DFT results

compound  space group  case  method  remark  surface energy [J m⁻²]
PaCoSn  F-43m  (310) surface, no spin  r²SCAN  -  1.5
YHf2Au7  Pmmn  (031) surface  r²SCAN  -  1.3
MoSi16Ta7  P222, #16  (311) face  r²SCAN  -  1.9
La5Si3  I4/mcm, #140  (112) face  r²SCAN  -  0.9
Be2InSi2N5  C2  (101) surface  r²SCAN  -  2.2
BiPt3Sb2  Cmcm, #63  (010) face  PBEsol  -  0.6
Ag4GaO12Ta3  R-3, #148  (12-32) face  r²SCAN  -  1.0
AlBe3Cu3SiTe8  P-4, #81  (110) face  r2SCAN+rVV10  may be polar  0.6
B4La2O9  P-1, #2  (110) face  r²SCAN  -  0.8
Os3WZr2  R-3m, #166  (01-15) face  r²SCAN  -  2.8
Cs2I4Sr  Pbam, #55  (010) face  r²SCAN  -  0.1
Li4CaMg2Ge2N6  P-1  (1-21) surface  r²SCAN  -  1.1
B3CoTi  Cmcm, #63  (101) face, no spin  r²SCAN  -  3.0
Hf3NSi3TaW  P6322, #182  (11-22) face  r²SCAN  -  2.3
O32PdSn7Sr16  P2/m, #10  (001) face  r²SCAN  -  0.8
(CO2)(SO2F2)  Cmm2  (110) surface  r2SCAN+rVV10  -  0.1
Sc3Rh2Au2  I4/mmm  (001) surface  r²SCAN  -  1.2
FePd  P4/nmm, #129  (103) face  r²SCAN  -  1.8
B3IrNi4  I4/mcm, #140  (310) face, no spin  r²SCAN  -  1.8
NbRe4Ta4W  I4/mmm, #139  (118) face  r²SCAN  -  3.5
Ge3RhSr  I4mm, #107  (101) face  r²SCAN  -  1.0
AgCuGeS4Sr  I-4, #82  (001) face  r2SCAN+rVV10  -  0.5
Be4CdTe5  Cmc21, #36  (510) face  r2SCAN+rVV10  -  0.5
Re7W  Fm-3m, #225  (331) face  r²SCAN  -  3.2
SrZr3C2N2  R-3m  (0001) surface  r²SCAN  -  1.5
ordered K1.5Na0.5Sn2O3  R3, #146  (40-41) face  r²SCAN  perhaps lowered by a distortion  0.5
B2O4Ra  Pnnm, #58  (021) face  r2SCAN+rVV10  -  0.7
eta-N3Ta2  Pnma, #62  (100) face  r²SCAN  -  1.8
Ge3Rh2Te3  P1, #1  (001) face  r2SCAN+rVV10  -  0.8
Al2HgS3  P-3m1, #164  (0001) face, another cut  r²SCAN  -  0.2
NiAs-type BiPt  -  (11-20) face  r2SCAN+rVV10  -  0.9
Al2Rh3  I4/mmm, #139  (001) face  r²SCAN  -  2.1